[DFT-r2SCAN] Ce3CuGeS7 (space group P63), at 600 K: frequency below which heat is carried (50%) = 36 cm-1, frequency below which heat is carried (90%) = 73 cm-1